Simulation summary

Q: What does DFT-HSE06 give for In on Si's site near the interface of amorphous SiO2 on amorphous InGaZnO4 (5.8 Å into the amorphous SiO2 from interface 2, at a site bonded to 4 O) (remark: one site in one model; a metastable level; this method missed its lab check)?
A: The 0/-1 trap level above the valence band edge of amorphous InGaZnO₄ is 0.94 eV, the separation between the amorphous InGaZnO₄ conduction-band edge and the 0/-1 trap level, E_C − E_t is 1.68 eV, the 0/-1 trap level above the valence band edge of amorphous SiO₂ is 1.72 eV and the separation between the amorphous SiO₂ conduction-band edge and the 0/-1 trap level, E_C − E_t is 5.75 eV.

Task: estimate the DFT-r2SCAN result for C_O with added H near the a-Al₂O₃/a-InGaZnO₄ interface (6.3 Å into the amorphous InGaZnO4 from interface 2) (remark: one site in one model; a metastable level in HSE06; the glass itself may hold the carrier; includes a wider rearrangement of the stack; its depth differs with its charge; the same calculation in HSE06 missed its lab check).
Answer: +3/+2 trap level above the valence band edge of amorphous InGaZnO₄ 0.92 eV and +2/+1 trap level above the valence band edge of amorphous InGaZnO₄ 1.06 eV